Calculated properties

| Formula | System | Functional | Remark | Result |
|---|---|---|---|---|
| IrSi thermal ALD (Ir(acac)3 → SiH₄) on IrSi(011) (Si-terminated, b < a < c) | doses: 10 Pa for 2 s then 100 Pa for 10 s, with 5 s purges, acac: acetylacetonate | a mean-field microkinetic model on rev-vdW-DF2 (worse than guessing on published processes) | this model missed its lab check; growth from the precursor alone may be false; the model has no sink for the precursor's carbon, so any that stays limits growth; no growth of IrSi, with solid SiO2 favoured; that may be false, as this functional puts deposition too far uphill | net growth per cycle (GPC) of Ir at 100 °C 0.00 atoms/nm²; net growth per cycle (GPC) of Si at 100 °C 0.00 atoms/nm²; net growth per cycle (GPC) of Ir at 200 °C 0.00 atoms/nm²; net growth per cycle (GPC) of Si at 200 °C 0.00 atoms/nm² |
| thermal Ir ALD on Ir(111) using Ir(EtCp)(CO)2 followed by HCOOH | doses: 10 Pa for 2 s then 100 Pa for 10 s, with 5 s purges | a mean-field microkinetic model on rev-vdW-DF2 (worse than guessing on published processes) | this model missed its lab check; the precursor already loosens a ligand as it lands; the model has no sink for the precursor's carbon, so any that stays limits growth; no growth of Ir, with solid C favoured; that may be false, as this functional puts deposition too far uphill | net growth per cycle (GPC) of Ir at 100 °C 0.00 atoms/nm²; net growth per cycle (GPC) of Ir at 200 °C 0.098 atoms/nm² |